First-principles data

Crystal; Space group; System; Method; Remark; Result
AgBS₂; R3c; -; PBEsol; -; "calculated widest gap near the Fermi level 1.896 eV; calculated gap between filled and empty levels 1.896 eV"
Y₄S₃O₄; Amm2; arsenic on the oxygen site (site 2 of 3), 1 out of 12; PBEsol; -; "calculated widest gap near the Fermi level 0.896 eV; calculated gap between filled and empty levels 0.000 eV"
Ga₂S₂Te; I4₁md; copper on the gallium site, 1 out of 16; DD-RSH-CAM; doubtful; calculated widest gap near the Fermi level 1.867 eV
HfZrS₂Te₂; -; neutral hafnium antisite on the tellurium site (next to 1 Hf and 2 Zr) in a sheet, supercell of 36 atoms; HISS; doubtful; calculated widest gap near the Fermi level 0.461 eV